Compound, Space group, Case, Method, E_vac − EF [eV]
Ca3Pd2Ag, P4/mmm, "(110) surface, 5.0 Å slab", DFT-r2SCAN, 2.62
Mn2SSe2, R-3m, "sheet, 2-layer stack", rVV10, 5.40
SrCd2, -, "(110) film, thickness ≈ 11 Å, Ag substituted for the outermost Cd", DFT-PBEsol, 3.19
Hf4SiP, P4/mcc, "(101) surface, 6.0 Å film", MVS, 3.26
MgLaAu2Zn2, P-3m1, "(11-20) surface, 4.5 Å film", vdW-DF3-opt1, 4.13
V4ZnAlC2, P-6m2, "(11-20) surface, 5.8 Å film", r²SCAN+D3(BJ), 3.67
Sc4ZrRh5, P4/mmm, "(110) surface, 6.8 Å slab", DFT-r2SCAN, 4.09
Au3Sn4, C2/m, "(100) surface, 7.5 Å slab", DFT-PBEsol, 4.36
SrFeCoSi2, -, "(100) film, thickness ≈ 12 Å, Eu substituted for the outermost Sr", DFT-PBEsol, 4.17
Mg4CuZn, I422, "(100) surface, 13.1 Å slab", r²SCAN+D3(BJ), 3.50
TaBSe, R-3m, "sheet, 2-layer stack", HSEsol, 4.86
Co2Pd3Ni, P3m1, "(11-20) surface, 7.9 Å slab", DFT-r2SCAN, 4.58